triclinic C$_{16}$H$_{14}$N$_2$S$_3$ in P$\bar{1}$, no. 2; r2SCAN+rVV10; formation energy: 0.04 eV per atom
tetragonal WMnRh$_6$ in P4/mmm, no. 123; r2SCAN; width of hyperbolic range: 0.00 eV; mean interband ε2 from 800 to 2500 nm: 57